formula  system  functional  remark  result
V,N-codoped polar orthorhombic Hf0.5Zr0.5O2 (Pca2₁) with V on 6.25% of cation sites and N on 3.12% of anion sites  no applied stress, random alloy modelled by one Hf15Zr15V2O62N2 SQS, single-domain, axis convention: 1 the longest axis, 3 parallel to P on the fluorite-referenced branch  HSE06  not checked against measurements; functionals disagree widely  e33 -1.48 C/m²
wurtzite Al0.75Sc0.25N alloyed with La at 16.7% of the cation sites  single-domain (0001) epitaxial film, +3% biaxial strain, alloy modeled by one Al28Sc12La8N48 SQS  PBEsol  not checked against measurements  e33 2.97 C/m²; e31 -0.58 C/m²; e15 -0.37 C/m²; e31,f -2.80 C/m²
wurtzite ZnO alloyed with Ca at 8.33% of the cation sites  single-domain (0001) epitaxial film, -3% biaxial strain, alloy modeled by one Zn44Ca4O48 SQS  LDA  not checked against measurements  e33 1.00 C/m²; e31 -0.82 C/m²; e15 -0.65 C/m²; e31,f -1.31 C/m²
ZrO2:Gd (Pca2₁, 6.25% cation-site substitution, 1.56% of O sites vacant for charge balance)  (001) film, +3% biaxial strain, Zr30Gd2O63 SQS cell, single domain, axis 1 = long axis, axis 3 ∥ P (fluorite reference)  PBEsol  not checked against measurements  e33 -2.16 C/m²; e31 -3.24 C/m²; e32 -2.20 C/m²; e15 -0.55 C/m²; e24 0.57 C/m²
In-doped wurtzite AlN (25% of cations replaced), dopants in full columns along [0001]  Al36In12N48 periodic cell, no epitaxial constraint, relaxed lattice, free of domain walls  HSE06  not checked against measurements  e33 1.36 C/m²; e31 -0.58 C/m²; e15 -0.36 C/m²; e31,f -0.99 C/m²
substoichiometric polar Pca2_1 ZrO2 with uncompensated oxygen vacancies occupying 1.56% of the O sublattice  monodomain (001) film under 0% biaxial epitaxial strain, Zr32O63 cell, long axis along 1, polarization (relative to fluorite) along 3  PBEsol  not checked against measurements  e33 -1.74 C/m²; e31 -1.46 C/m²; e32 -1.77 C/m²; e15 -0.24 C/m²; e24 0.77 C/m²
wurtzite AlN alloyed with Y at 25% of the cation sites  stress-free, Al36Y12N48 SQS supercell, one configuration, monodomain  r2SCAN+rVV10  not checked against measurements  e33 1.92 C/m²; e31 -0.77 C/m²; e15 -0.42 C/m²; e31,f -1.64 C/m²
Hf0.5Zr0.5O2:Sb (Pca2₁, 6.25% cation-site substitution, 1.56% of O sites vacant for charge balance)  no applied stress, random alloy modelled by one Hf15Zr15Sb2O63 SQS, single-domain, axis convention: 1 the longest axis, 3 parallel to P on the fluorite-referenced branch  HSE06  not checked against measurements  e33 -1.12 C/m²; e31 -1.81 C/m²; e32 -1.39 C/m²; e15 -0.36 C/m²; e24 0.56 C/m²
magnesium- and germanium-codoped wurtzite AlN, with 25% and 25% of cation sites occupied, respectively  stress-free, Al24Mg12Ge12N48 SQS supercell, one configuration, monodomain  r2SCAN+rVV10  not checked against measurements  e33 1.28 C/m²; e31 -0.53 C/m²; e15 -0.32 C/m²; e31,f -0.91 C/m²
wurtzite AlN alloyed with Sc at 27.1% of the cation sites  stress-free, Al35Sc13N48 SQS supercell, one configuration, monodomain  LDA  -  e33 2.50 C/m²; e31 -0.78 C/m²; e15 -0.29 C/m²; e31,f -2.33 C/m²
ZrO2:Ba (Pca2₁, 6.25% cation-site substitution, 3.12% of O sites vacant for charge balance)  (111) film, +2% biaxial strain, Zr30Ba2O62 SQS cell, single domain, axis 1 = long axis, axis 3 ∥ P (fluorite reference)  LDA  not checked against measurements; the polar phase is strongly distorted  e33 -1.77 C/m²; e31 -0.77 C/m²; e32 -1.73 C/m²; e15 -0.09 C/m²; e24 0.40 C/m²
Hf0.5Zr0.5O2:Cr (Pca2₁, 18.8% cation-site substitution, 4.69% of O sites vacant for charge balance)  no applied stress, random alloy modelled by one Hf13Zr13Cr6O61 SQS, single-domain, axis convention: 1 the longest axis, 3 parallel to P on the fluorite-referenced branch  LDA  not checked against measurements  e33 -1.63 C/m²; e31 -0.28 C/m²; e32 -0.79 C/m²; e15 -0.13 C/m²; e24 0.58 C/m²